| Compound | Case | Theory | Remark | Result |
|---|---|---|---|---|
| Si vacancy near the interface of pseudomorphic Ge on Si(001) | 0.7 Å deep in the Si from interface 1, site with 2 Ge and 2 Si bonds | HSE06 | one site in one model; a nearby site is lower; a lower state of another sort isn't counted; this method missed its lab check | effective correlation energy U (charge -1) 0.32 eV |
| an O vacancy near the interface of amorphous SiO2 on β-Ga2O3(010) | 0.8 Å into the β-Ga2O3 from interface 1, at a site bonded to 2 Ga + 1 Si | TASK | one site in one model; includes a wider rearrangement of the stack; the same calculation in HSE06 missed its lab check | effective correlation energy U (charge +1) 0.17 eV |
| near-interface carbon interstitial in SiO$_{2}$/4H-SiC(11$\bar{2}$0) | 0.7 Å past interface 2 into the amorphous SiO$_{2}$, for q = +2 bound to 1 C + 1 O, for q = -2 bound to 1 O + 2 Si | TASK | one site in one model; includes a wider rearrangement of the stack; the defect moves or rebonds away from this site; its depth differs with its charge; the same calculation in HSE06 missed its lab check | effective correlation energy U (charge -1) 0.44 eV |
| oxygen vacancy near the Si$_{4}$O$_{5}$N$_{2}$/Si(001) interface | 4.7 Å deep in the a-Si$_{4}$O$_{5}$N$_{2}$ layer measured from interface 1, bonded to 2 Si | HSE06 | one site in one model; the defect moves or rebonds away from this site; its rebonding leaves an atom further out short of a bond; not converged with the cell's size; this method missed its lab check | effective correlation energy U (charge +1) 0.77 eV |
| C_Hf point defect close to the interface of amorphous HfO$_{2}$ on amorphous SiO$_{2}$ | 0.1 Å deep in the a-SiO$_{2}$ layer measured from interface 2, bonded to 7 O | HSE06 | one site in one model; includes a wider rearrangement of the stack; involves a charge at which the stack's own anions bond to each other; not converged with the cell's size; its depth differs with its charge; this method missed its lab check | effective correlation energy U (charge +1) -0.87 eV |
| N on O's site near the interface of amorphous SiO2 on amorphous InGaZnO4 | 3.0 Å into the amorphous InGaZnO4 from interface 1, at a site bonded to 1 Ga + 1 In + 2 Zn | TASK | one site in one model; includes a wider rearrangement of the stack; not converged with the cell's size; its depth differs with its charge; the same calculation in HSE06 missed its lab check | effective correlation energy U (charge +1) 0.83 eV; effective correlation energy U (charge 0) -0.32 eV |
| Ge vacancy near the Al$_{2}$O$_{3}$/Ge(001) interface | interface 1: upper (001) face of Ge next to Al$_{2}$O$_{3}$, distance into Ge: 7.6 Å, site coordination: 4 Ge | HISS | one site in one model; not converged with the cell's size; the same calculation in HSE06 missed its lab check | effective correlation energy U (charge -1) 0.19 eV |
| N interstitial near the SiO$_{2}$/Si$_{3}$N$_{4}$ interface | d = 1.7 Å from interface 1 into a-SiO$_{2}$, bonding: 3 Si (q = +1), 2 Si (q = -3) | HISS | one site in one model; includes a wider rearrangement of the stack; the defect moves or rebonds away from this site; not converged with the cell's size; its depth differs with its charge; the same calculation in HSE06 missed its lab check | effective correlation energy U (charge 0) 1.23 eV; effective correlation energy U (charge -1) 0.76 eV; effective correlation energy U (charge -2) 0.14 eV |